Calculated properties

Pca2_1 HfO₂ (001) slab in vacuum (8 cation layers), polar axis along c, uptake of 2 H₂O per face per 26 Å² cell, face polarity as cut
functional: one-shot HSE06 on r2SCAN+rVV10 orbitals and geometries
remark: not checked against measurements; the film left that phase as it relaxed, and what it became depends on the search; sensitive to the arrangement of H; the k-mesh can miss a band edge
IE (positive polar face): 5.63 eV
ionization energy of the negative polar surface: 6.09 eV

Pca2_1 ZrO₂ (101) slab in vacuum (6 cation layers), polar axis along c, clean surfaces
functional: HSE06 on r2SCAN+rVV10 geometries
remark: this method missed its lab check; it may have no barrier to the lower form; only metastable; the k-mesh can miss a band edge
ionisation potential from the bulk valence band maximum at the positively polarised face: 6.47 eV
ionisation energy from the bulk band edge (polarisation's negative face): 8.06 eV

freestanding Hf₀.₅Zr₀.₅O₂ membrane with (-111) faces and 8 cation layers, derived from the monoclinic P21/c polymorph, alternating Hf and Zr planes, 4 H₂O adsorbed per 44 Å² cell on each surface
functional: one-shot HSE06 on r2SCAN+rVV10 orbitals and geometries
remark: this method missed its lab check; some molecules are loosely bound and turn easily; sensitive to the arrangement of H; the k-mesh can miss a band edge
bulk-based ionization potential (IP) of the surface with higher E_vac: 6.30 eV
IE from the bulk valence band edge (lower-E_vac face): 6.26 eV

substrate-free (001) film of beta-Ga₂O₃ (C2/m) made up of 4 cationic layers, clean slab, indexed to a 12.2 × 3.0 × 5.8 Å bulk cell
functional: r2SCAN+rVV10
remark: not checked against measurements; it may have no barrier to the lower form; only metastable; the k-mesh can miss a band edge
ionisation energy on the higher-vacuum-level side: 8.34 eV
lower of the two faces' vacuum levels minus the valence band edge energy: 6.92 eV
electron affinity of the surface with the higher vacuum level: 6.78 eV
electron affinity Eea of the termination with the lower vacuum energy: 5.36 eV
calculated band-gap energy (counting any surface states): 1.56 eV

freestanding HfO₂ membrane with (001) faces and 6 cation layers, derived from the monoclinic P21/c polymorph, 2×1 cell, bare, doped with 1 Si for Hf per 53 Å² cell, dopants in the middle layers
functional: r2SCAN+rVV10
remark: not checked against measurements; the k-mesh can miss a band edge
ionisation energy on the higher-vacuum-level side: 7.42 eV
lower of the two faces' vacuum levels minus the valence band edge energy: 7.30 eV
electron affinity of the surface with the higher vacuum level: 3.34 eV
electron affinity Eea of the termination with the lower vacuum energy: 3.21 eV
calculated band-gap energy (counting any surface states): 4.08 eV

unsupported monoclinic θ-Al₂O₃(100) film (C2/m, 6 cation layers), clean slab, indexed to a 11.8 × 2.9 × 5.6 Å bulk cell
functional: r2SCAN+rVV10
remark: the same calculation in HSE06 missed its lab check; the k-mesh can miss a band edge
average bulk-referenced IP of the two surfaces: 7.03 eV

free-standing (100) film of 4 cation layers cut from body-centred tetragonal (P42/mnm) ZnO, clean slab, indexed to a 5.5 × 5.5 × 3.3 Å bulk cell
functional: HSE06 on r2SCAN+rVV10 geometries
remark: not checked against measurements; the k-mesh can miss a band edge
mean ionization potential (IP) of the top and bottom surfaces: 6.62 eV
electron affinity averaged over both surfaces: 3.95 eV
calculated band-gap energy (counting any surface states): 2.68 eV

6-cation-layer rutile (P42/mnm) TiO₂(101) slab in vacuum, (2×1) surface cell of 50 Å², 5 HF adsorbed per side
functional: one-shot HSE06 on r2SCAN+rVV10 orbitals and geometries
remark: this method missed its lab check; some molecules are loosely bound and turn easily; sensitive to the arrangement of H; the k-mesh can miss a band edge
average bulk-referenced IP of the two surfaces: 8.29 eV

a free-standing (-111) film of 6 cation layers cut from monoclinic (P21/c) ZrO2, bare, doped with 1 Ti for Zr per 44 Å² cell, dopants in the second cation layer
functional: one-shot HSE06 on r2SCAN+rVV10 orbitals and geometries
remark: not checked against measurements; the k-mesh can miss a band edge
ionisation energy I for the face near the dopant sites: 7.57 eV
ionization energy (IE) on the side opposite the dopants: 7.54 eV
electron affinity of the surface near the dopants: 2.68 eV
EA (far face): 2.65 eV
calculated band-gap energy (counting any surface states): 4.88 eV

Pca2_1 HfO₂ (001) slab in vacuum (6 cation layers), polar c axis, 1×2 cell, 2 OH⁻ on the P+ face and 2 H⁺ on the P− face, 1 Be_Hf + 1 V_O per 52 Å² cell, Be in the outermost cation layer of the P+ face
functional: one-shot HSE06 on r2SCAN+rVV10 orbitals and geometries
remark: not checked against measurements; includes a lasting rearrangement of the host; sensitive to the arrangement of H; the k-mesh can miss a band edge
IE (positive polar face): 7.62 eV
ionization energy of the negative polar surface: 6.32 eV
electron affinity (positive polarization face): 2.62 eV
electron affinity (EA) on the face with negative polarisation charge: 1.32 eV
calculated band-gap energy (counting any surface states): 5.00 eV